{"compound": "AuCdSb", "space_group": "F-43m, No. 216", "system": "-1.2% uniaxial strain parallel to [001]", "method": "PBE", "density [g/cm³]": 9.648, "mean distance to the nearest neighbour [Å]": 2.889, "shortest distance from Au to its first shell of neighbours [Å]": 2.889, "longest distance from Au to its first shell of neighbours [Å]": 2.889, "mean transverse strain [%]": 0.512}
{"compound": "HfO6Pb2Sn", "space_group": "Pmm2, No. 25", "method": "PBEsol", "density [g/cm³]": 9.670, "mean distance to the nearest neighbour [Å]": 2.131, "lattice constant a [Å]": 4.097, "lattice constant b [Å]": 8.147, "lattice constant c [Å]": 4.155, "mean distance from the Hf site to its 5 nearest neighbours [Å]": 2.046}
{"compound": "HfSe2", "space_group": "P63mc", "measured": "HfSe2 (P-3m1): density 7.46 g/cm³", "method": "PBE+D3(BJ)", "density [g/cm³]": 7.564, "mean distance to the nearest neighbour [Å]": 2.666, "lattice constant a [Å]": 3.716, "lattice constant c [Å]": 12.35, "mean distance from the Se site to its 3 nearest neighbours [Å]": 2.667}
{"compound": "CoCu", "space_group": "Pm-3m, No. 221", "method": "PBEsol", "density [g/cm³]": 9.359, "mean distance to the nearest neighbour [Å]": 2.417, "lattice constant a [Å]": 2.791, "mean distance from the Co site to its 8 nearest neighbours [Å]": 2.417}